Computed values

1. tetragonal Ta3Cu5 (space group P4/mmm, no. 123): optB88-vdW D(E) averaged from about 0.2 eV below to about 0.2 eV above E_F 0.801 states/eV per atom